Computed values

Q: What does OFR2 give for Ti2NbPt [Fm-3m, #225]?
A: The energy of formation is -0.55 eV/atom.

Task: estimate the rVV10 result for Tl3Ga3SeS2Te3 [P1].
Answer: energy of formation -0.29 eV/atom

Q: What does WC give for Ba2Cd2P2O [I4/mmm, #139] (remark: doubtful: it includes the strain energy of another functional's geometry)?
A: The energy of formation is -0.90 eV/atom.

Q: What does AM05 give for BaAu3Ga2 [P6/mmm]?
A: The energy of formation is -0.48 eV/atom.

Q: What does GGA-PBEsol give for TiPd2In [Fm-3m, #225]?
A: The energy of formation is -0.60 eV/atom.

Task: estimate the GGA-PBEsol result for ZnLaLuSiO6 [R3].
Answer: energy of formation -2.90 eV/atom

Q: What does RPA@r2SCAN give for TaW3 [Immm, #71]?
A: The energy of formation is -0.08 eV/atom.

Task: estimate the DFT-LDA result for ordered Ba0.5Sr0.5O4 [C2, #5].
Answer: energy of formation -1.45 eV/atom

Task: estimate the GGA-PBEsol result for InAl2As3 [Pmn2_1, #31].
Answer: energy of formation -0.34 eV/atom

Task: estimate the HSE06 hybrid DFT result for CuInSn [R-3m, #166].
Answer: energy of formation -0.02 eV/atom

Task: estimate the optB88-vdW result for Pb6S5Se [C2/m, #12] (remark: doubtful: it includes the strain energy of another functional's geometry).
Answer: energy of formation -0.71 eV/atom

Task: estimate the PBEsol+D3(BJ) result for Cs2RbKF4 [P2/m, #10].
Answer: energy of formation -2.76 eV/atom

Q: What does RPA@r2SCAN give for CdP2 [P-3m1]?
A: The energy of formation is 0.10 eV/atom.

Task: estimate the r2SCAN+SOC result for BaSrPt2As2 [P-3m1, #164].
Answer: energy of formation -1.12 eV/atom

Task: estimate the PET-OMat-S (machine-learned potential) result for Mo4Cu3Pt [Cmm2, #35].
Answer: energy of formation 0.09 eV/atom

Q: What does GGA-PBEsol give for Al3PAsSb [Imm2, #44]?
A: The energy of formation is -0.34 eV/atom.

Task: estimate the r2SCAN+D3(BJ)-ATM result for SnHfO4 [Pmmm, #47].
Answer: energy of formation -2.85 eV/atom

Task: estimate the r2SCAN meta-GGA result for CaSO4 [I4_1/amd, #141].
Answer: energy of formation -2.42 eV/atom
Experiment gives CaSO4 (anhydrite, Cmcm) a formation enthalpy of -2.475 eV/atom (298 K).

Task: estimate the optB88-vdW result for La2IrCuC [P4/mmm, #123] (remark: doubtful: it includes the strain energy of another functional's geometry).
Answer: energy of formation -0.44 eV/atom

Task: estimate the r2SCAN meta-GGA result for BaLaZnNbO6 [P1, #1].
Answer: energy of formation -3.00 eV/atom

Q: What does GGA-PBEsol give for Sc2InN3 [P2/m]?
A: The energy of formation is -1.30 eV/atom.

Task: estimate the GGA-PBEsol result for Ti4ZrCu [P4/mmm, #123].
Answer: energy of formation -0.03 eV/atom

Q: What does r2SCAN+D3(BJ) give for H2As2ZrO6 [P-3, #147]?
A: The energy of formation is -1.69 eV/atom.

Task: estimate the AM05 result for LaAuZn2Sn [I4mm, #107].
Answer: energy of formation -0.53 eV/atom

Task: estimate the GGA-PBEsol result for Cd2Al3InO8 [R-3m, #166].
Answer: energy of formation -2.24 eV/atom

Q: What does GGA-PBEsol give for Rb2BaThSe4 [P2/m, #10]?
A: The energy of formation is -1.67 eV/atom.

Task: estimate the HSE06 hybrid DFT result for Rb2PdSeS [C2/m, #12].
Answer: energy of formation -1.02 eV/atom

Q: What does r2SCAN+rVV10 give for Cu2InGaTe2Se2 [Fmm2, #42]?
A: The energy of formation is -0.41 eV/atom.

Task: estimate the optB86b-vdW result for Zr3AuAl3Si2 [P-62m, #189].
Answer: energy of formation -0.65 eV/atom

Q: What does r2SCAN+SOC give for VMoP2 [Pmc2_1, #26]?
A: The energy of formation is -0.76 eV/atom.

Task: estimate the MACE-MPA-0 (machine-learned potential) result for HfTi3Mo2Pt2 [I4mm, #107].
Answer: energy of formation -0.62 eV/atom

Task: estimate the N12 result for CdHg6Se5Te2 [R3m].
Answer: energy of formation -0.20 eV/atom